Calculated properties

formula & symmetry & theory & DMC cohesive energy [eV atom⁻¹] \\
\hline
KSrCl$_{3}$ & R$\bar{3}$, rhombohedral & diffusion Monte Carlo on cohesion (with LDA's fixed nodes) & 3.90 \\
NaP$_{5}$ & Pnma, orthorhombic & diffusion Monte Carlo on cohesion (with LDA's fixed nodes) & 3.18 \\
lithium disilicate (Li$_{2}$Si$_{2}$O$_{5}$) & Ccc2, orthorhombic & diffusion Monte Carlo on cohesion (with LDA's fixed nodes) & 5.83 \\
strontium arsenate (Sr$_{3}$(AsO$_{4}$)$_{2}$) & R$\bar{3}$m, rhombohedral & diffusion Monte Carlo on cohesion (with LDA's fixed nodes) & 5.13 \\